Simulation summary

Compound  Symmetry  System  Functional  Remark  Result
reaction RhO(MeCp)* → RhO* + (MeCp)* on Rh(211)  -  -  rev-vdW-DF2  this method puts whole depositions too far uphill  energy of reaction with all species adsorbed separately -0.54 eV
oxygen vacancy in amorphous indium–gallium–zinc oxide (In:Ga:Zn atomic ratio 1:1:4)  -  averaged over 3 sites whose O site has 1 Ga and 2 Zn neighbours  hybrid DFT (HSE06)  a learned potential made the glass; not checked against measurements; the RPA puts such levels lower in energy; some of its traps are shallow in r2SCAN, and may ionise in a larger cell  (2+/0) thermodynamic transition level below the conduction band edge -0.15 eV; ε(+2/0) below the CBM, with both charge states at the same site 0.25 eV
Zr adatom on Al-terminated D023 Al3Zr(110)  -  bulk-truncated surface, most stable termination  DFT (r2SCAN)  not checked against measurements; its lowest form is Zr on Al's site plus Al adatom; uses lower magnetic states in which it wasn't relaxed  effective formation energy (stoichiometric bulk reference, 300 °C) 1.52 eV
bare Mo(110) surface  -  reaction Ru(PhEt)(Et-chd) → C16H21Ru* + H* (by C-H scission; Ru(PhEt)(Et-chd) = (1-ethyl-1,4-cyclohexadiene)(ethylbenzene)ruthenium), in-plane cell area 1.12 nm²  optB88-vdW//r²SCAN+rVV10  not checked against measurements  ΔE, separated reactants → adsorbed products -4.47 eV
two-atom system of uncharged K and Pb in free space  -  lowest-energy electronic state found  scalar-relativistic r²SCAN  -  energy of the highest occupied orbital at an internuclear distance of 0.7 Å -3.66 eV; energy of the highest occupied orbital at an internuclear distance of 0.8 Å -2.72 eV; energy of the highest occupied orbital at an internuclear distance of 0.9 Å -3.35 eV; energy of the highest occupied orbital at an internuclear distance of 1 Å -3.38 eV; energy of the highest occupied orbital at an internuclear distance of 1.1 Å -3.35 eV; energy of the highest occupied orbital at an internuclear distance of 1.2 Å -3.26 eV
the gas-phase ligand exchange Pt(CH2CHCH2)2 + SiH2Cl2 → Pt(CH2CHCH2)Cl + SiH2ClCH2CHCH2  -  -  PW6B95-D3(BJ)//ωB97X-D3(BJ)  not checked against measurements  H(TS) − ΣH(isolated starting reactants) at 298 K for step 2 of 2 on the singlet path 78.9 kJ/mol
amorphous oxide with a metal composition of In:Ga:Zn = 3:1:2  -  In atom (neighbours O at 2.09, 2.10, 2.16, 2.17, 2.37 and 2.41 Å; nearest metal Ga at 3.14 Å; 2.84 Å from the defect) at interstitial H (charge +1; as a hydroxyl; nearest metals Ga at 2.7 Å, In at 2.8 Å, In at 2.8 Å, In at 2.8 Å and Zn at 2.9 Å)  LAK on r²SCAN geometries  such values missed their lab check, which had only other elements; a learned potential made the glass; includes a lasting rearrangement of the glass  nuclear quadrupole interaction constant C_Q(¹¹⁵In) 325 MHz; EFG tensor asymmetry 0.19
CH3CH(CH3)O(ads) layer on TiSi(210) (Si-term., b < c < a)  -  slab cell with a surface area of 0.97 nm²  r²SCAN+rVV10//rev-vdW-DF2  not checked against measurements; the surface itself rearranges  average formation energy ΔE_form per adsorbed species at 6.2 adsorbates/nm², with gaseous CH4, H2O and H2 as references 1.65 eV
gaseous RhCl  -  name: rhodium monochloride  ωB97M-V//ωB97X-D3(BJ)  -  ΔE_relax (cation, neutral geometry → cation geometry) -0.19 eV
O in place of one Si atom in the top plane of the Si/Ti-terminated Ti5Si3(0001) surface  -  -  rev-vdW-DF2  metastable, as the impurity lies lower away from the site  perpendicular height of oxygen measured from the outermost atoms of the clean surface -0.48 angstrom; O displacement from the ideal lattice site 0.78 angstrom; nearest O–Ti separation 2.03 angstrom; O Bader charge -1.33 e; maximum displacement of the host atoms 0.55 angstrom
TiSi2  Fddd  Hf on Si's site, with a the shortest axis and c the longest  LAK + defect scattering theory  not checked against measurements  average residual resistivity per at.% over crystal directions, dilute limit 29.3 μΩ cm per at.%
amorphous In-Ga oxide (In:Ga = 3:1)  -  O atom (bonded to 2 In and 1 Ga at 1.80 to 2.12 Å), defect-free, quenched sample 3  r²SCAN with semicore states  such values missed their lab check; a learned potential made the glass  C_Q(¹⁷O) 5.22 MHz
SiO2/Si0.75Ge0.25(110) system with the in-plane lattice parameter fixed to that of Si  -  Si atom (bonded to 1 Si at 2.33 Å and 3 Ge at 2.38 Å; 8.7 Å into the Si0.75Ge0.25 from the interface) in a stack  PBEsol ΔSCF on HSE06 geometries  atoms' shifts narrowly missed their lab check; one small model of the interface; the frozen core made Si's shifts 12% too large in test molecules  Si 2p core-electron binding energy shift (ΔCEBE), with the Si0.75Ge0.25 interior average set to zero 0.02 eV; initial-state shift ΔEB of the Si 2p level relative to its mean in the interior of the Si0.75Ge0.25 0.07 eV; final-state (relaxation) component of the Si 2p chemical shift referenced to the mean peak position inside the Si0.75Ge0.25 -0.05 eV
HCHO(ads) → CH2(ads) + O(ads) on CoAl(110) with mixed Al/Co termination  -  -  optB88-vdW//rev-vdW-DF2  not checked against measurements  energy of reaction with all species adsorbed separately -0.65 eV
tetragonal (P42/nmc) Hf0.5Zr0.5O2 with uncompensated vacancies on 1.56% of the O sites  -  stress-free, one quasi-random Hf16Zr16O63 cell  HSE06 on r²SCAN+rVV10 geometries  not checked against measurements  E_HOMO − E_HOMO(polar Pca2_1 phase), anion-aligned 0.22 eV; conduction band minimum relative to that of the polar Pca21 phase (aligned at the anions) 0.08 eV
wurtzite GaN  P63mc  interstitial Ti, charge +3, spin 1/2, about Cs symmetry, nucleus: Ga with 4 N at 1.83 to 2.21 Å, 1 Ti at 2.46 Å and 3 Ga at 2.63 to 2.72 Å, 2.46 Å from the atom with the most spin  hybrid DFT (HSE06)  -  ⁶⁹Ga quadrupole coupling constant -58.7 MHz; asymmetry parameter of the electric-field-gradient (EFG) tensor 0.84; site spin magnetisation (Voronoi-cell integration) 0.031 electrons; PAW-sphere s spin population of the atom -0.001 electrons; PAW-sphere p spin population of the atom 0.012 electrons; d contribution to the site's PAW-sphere spin magnetisation 0.010 electrons